Calculated properties

- hexagonal boron nitride, B-on-N antisite next to a B-on-N antisite (BN–BN), at the measured lattice, charge +1, spin 1/2, about Cs symmetry, nucleus: B with 4 B at 1.56 to 1.81 Å, part of the defect and with the most spin, mean of 2 alike: PBEsol on HSE06 geometries ¹¹B isotropic HFCC 10.1 MHz, ¹¹B anisotropic hyperfine constant b (A∥ = a + 2b) 11.8 MHz, e²qQ/h for ¹¹B 4.03 MHz, site spin magnetisation (Voronoi-cell integration) 0.201 electrons
- the gas-phase dissociative electron attachment e⁻ + NbCl4(NHtBu) → NbCl4 + NHtBu⁻: B2GP-PLYP-D3(BJ)//ωB97X-D3(BJ) (remark: not checked against measurements) thermochemical threshold at 0 K 2.16 eV
- initially bare Si(100), with buckled dimers (p(2×2)), after adding 13.5 F per nm², one impact of a neutral 75 eV Ar atom, incident along the normal, aimed at a point 0.1 Å from the middle of the widest gap between the top atoms, on a line that passes 1.44 Å from F 0.5 Å below the top and 0.89 Å from Si 3.5 Å below the top, slab at 0 K, at the moment of the greatest force on the projectile: HSE06 on r²SCAN geometries (remark: not checked against measurements; one trajectory, not a mean) potential energy change ΔE_pot from the resting slab and far-off projectile 33.39 eV
- wurtzite AlN (P63mc), Ge on Al's site next to interstitial N, charge 0, Cs symmetry, local vibrational mode: the only one, an asymmetric N-N-Ge stretch: DFT (r2SCAN) harmonic vibrational wavenumber 1142 cm⁻¹, harmonic frequency ω with nitrogen-15 substituted for the defect's nitrogen-14 atom 1119 cm⁻¹, harmonic vibrational wavenumber after ¹⁴N → ¹⁵N isotopic substitution of one N atom 1.48 Å from the defect's N 1129 cm⁻¹
- amorphous phase of In-Ga-Zn-O with 5:1:6 cation stoichiometry, O atom (bonded to 3 In and 1 Zn; 3.20 Å from the defect) at an O vacancy holding one H (charge +1; as H on metal; the missing O was bonded to 4 Zn; nearest metals Zn at 1.9 Å, Zn at 1.9 Å, Zn at 1.9 Å, Zn at 2.2 Å and Ga at 3.4 Å): LAK on r²SCAN geometries (remark: such values missed their lab check; a learned potential made the glass; the sign means little, as η is near 1) nuclear quadrupole coupling constant C_Q of ¹⁷O -1.79 MHz
- the reaction SiH4* → SiH3* + H* on Ni/Si-terminated NiSi(111) precovered with 6.9 Cl per nm², 1.16 nm² cell: RPBE//rev-vdW-DF2 (remark: the reactant is unbound in this method, so this means little) reaction barrier measured from the adsorbed reactant 0.43 eV
- Si dangling bond with C, C, N back bonds plus an extra O, near the interface of nitrided SiO2 and 4H-SiC(11-20), 0.7 Å into the 4H-SiC from interface 2: hybrid DFT (HSE06) (remark: one site in one model; the site was built around H, so may be tight; a lower structure may be missing; not checked against measurements) E_b(O) at constant q = 0 (vs. free O atom, E_b > 0 means bound) 4.68 eV, E_b(O) at constant q = -1 (vs. free O atom, E_b > 0 means bound) 6.69 eV, O binding energy E_b (vs. free atom, positive = bound, E_F at the 4H-SiC VBM) 3.27 eV, E_bind(O) (isolated-atom reference, exothermic positive, E_F at midgap of 4H-SiC) 5.49 eV, BE w.r.t. free O atom (positive = bound, E_F at 4H-SiC CB edge) 6.69 eV
- gas-phase protolysis Cu(iPr-amd) + (CH3)2NNH2 → Cu(CH3N(CH3)NH) + HiPr-amd, HiPr-amd: N,N'-diisopropylacetamidine, iPr-amd: N,N'-diisopropylacetamidinate: transition-state theory with Eckart tunneling on PBE0-D3(BJ)//ωB97X-D3(BJ) (remark: the same calculation in ωB97M-V missed its lab check on rates; in ωB97M-V at 300 °C it's limited by the products' separation, so only an upper bound; overstated, as the saddle lies below the reactants) log10 of the high-pressure-limit rate constant (cm³ molecule⁻¹ s⁻¹) at 100 °C -14.1, log10 of the high-pressure-limit rate constant (cm³ molecule⁻¹ s⁻¹) at 200 °C -12.9, log10 of the high-pressure-limit rate constant (cm³ molecule⁻¹ s⁻¹) at 300 °C -12.2, log10 of the high-pressure-limit rate constant (cm³ molecule⁻¹ s⁻¹) at 400 °C -11.6
- near-interface Hf-O bond (regular, non-defective) in the HfO2/InAs(001) stack with the In-terminated substrate, 3.2 Å into the amorphous HfO2 from interface 1, the upper cation-terminated (001) face of InAs against HfO2, total charge 0, reaction: among the atoms of Hf-O + H2, a step that breaks In-O, In-O, O-Hf, O-Hf, Hf-O and H-H and forms In-O, In-H, O-Hf, O-H, O-Hf, Hf-O and Hf-O: r²SCAN + harmonic transition-state theory (remark: one path at one site in one model; a more direct path may be much lower; only H's modes are counted; no tunnelling; not checked against measurements) k_H/k_D for the forward reaction at 125 °C 2.5, k_H/k_D for the forward reaction at 400 °C 2.1, kinetic isotope effect on the reverse rate constant, k_H/k_D, at 125 °C 2.8, kinetic isotope effect on the reverse rate constant, k_H/k_D, at 400 °C 2.1
- 4H-silicon carbide, S replacing C next to a Si-on-C antisite (SC–SiC), 4H polytype, charge +2, on the C site with 4 Si at 1.89 Å, atom: S with 4 Si at 2.16 to 2.21 Å, part of the defect: r²SCAN ΔSCF (remark: such values missed their lab check, which had only other elements) S 2p XPS chemical shift vs. S on the C site (q = +2) -0.09 eV, initial-state term of ΔE_B(S 2p) (reference: S on the C site, defect charge +2) -0.04 eV, final-state screening term in ΔE_B(S 2p) relative to S_C(q = +2) -0.05 eV
- surface-hydroxylated (0001) α-Al2O3 (areal density of bridging OH = 15.3 nm⁻²), surface O atom (bonded to H and 2 Al, and to Sn of the adsorbate; donating 2 H bonds to O; level with the adsorbate-free surface's top heavy atom) beside intact adsorbed SnCl2, coverage = 0.73/nm2: PBEsol ΔSCF on r²SCAN+rVV10 geometries (remark: its lab check passed, but had no case like this) E_B(O 1s) (adsorbate-free surface E_vac = 0, calibrated to one experimental line) 536.07 eV, O 1s CLS relative to the substrate component 1.73 eV
- baddeleyite-type hafnia, S replacing O next to the F interstitial (S_{O}–F_{i}), charge 0, spin 1/2, on the O site with 3 Hf at a mean 2.08 Å, about C1 symmetry, nucleus: S with 3 O at 2.24 to 2.53 Å, 4 Hf at 2.45 to 2.64 Å and 1 F at 2.54 Å, part of the defect and with the most spin: PBEsol on HSE06 geometries (remark: this charge is never the stable one; the isotropic part lacks core polarization) isotropic ³³S hyperfine constant 24.4 MHz, anisotropic ³³S hyperfine parameter b (A∥ = a + 2b) 52.8 MHz
- cassiterite (tin dioxide), Au replacing Sn (AuSn), charge -1, spin 1, about D2h symmetry, nucleus: O with 3 Sn at 2.04 to 2.08 Å, 4.7 Å from the atom with the most spin, mean of 2 alike: r²SCAN on HSE06 geometries (remark: the ground state is unsure) quadrupolar coupling constant χ of oxygen-17 6.25 MHz, site spin magnetisation (Voronoi-cell integration) 0.015 electrons
- α-cristobalite SiO2(101) with 4.9 single silanols per nm², C atom (in C8H17CoN2; bonded to 3 H and C; C-C 1.52 Å; one of 4 alike) of the adsorbed product of the step O-H* + Co(iPr-amd)2 → O-Co(iPr-amd)* + HiPr-amd (iPr-amd = N,N'-diisopropylacetamidinato), coverage 0.61 per nm²: HSE06 ΔSCF on r²SCAN+rVV10 geometries (remark: its lab check passed, but had no case like this; the product may have lower forms) E_B(C 1s) (adsorbate-free surface E_vac = 0, calibrated to one experimental line) 290.09 eV
- titanium disilicide (TiSi2) (Cmcm), isolated [100] nanowire with a diameter of 1.04 nm, made, Ti7Si14 per period, 21 atoms in total: DFT (r2SCAN) (remark: not checked against measurements) excess energy with respect to bulk at 0 K 0.643 eV/atom, excess energy per unit nominal surface area at 0 K 1.88 J m-2
- gas-phase protolysis TaH2Cp2Cl + HCl → TaHCp2Cl2 + H2: ωB97X-D3(BJ) activation entropy ΔS‡ at 298 K and 1 bar for the singlet pathway from isolated reactants -150.5 J/(mol K), zero-point energy correction to the activation enthalpy from separated reactants (singlet pathway) 9.0 kJ mol⁻¹